Formula, Space group, System, Functional, Density of states within about 0.4 eV of the Fermi level [states/eV per atom], Spin polarisation near the Fermi level [%], Net spin moment of the cell [μB], Largest spin moment on one atom [μB]
CrTa2NbC4, "R3m, no. 160", "W_Nb defect, substituted fraction x = 1/4", HSE12s, 0.227, -11.89, 10.13, 2.677